Calculated properties

formula, case, functional, remark, "free surface segregation energy, bulk TiSi2 interstitial site → TiSi2 fracture surface (negative when surface-bound) [eV]"
interstitial O at the coherent interface of C54 TiSi2(001) with O-terminated α-quartz SiO2(0001), "one solute atom per 0.59 nm², matched at 1:1 surface cells, rotated by 0.1°, SiO2 strained by -2.9% and -3.4%, with a the shortest axis and c the longest", r2SCAN meta-GGA, "not checked against measurements; an idealized interface, with no sites tried inside the SiO2; the fracture surfaces are metastable; the host has moments that may be an artifact; the conductor would break within itself first; the bare oxygen-rich face may have a lower form", -4.14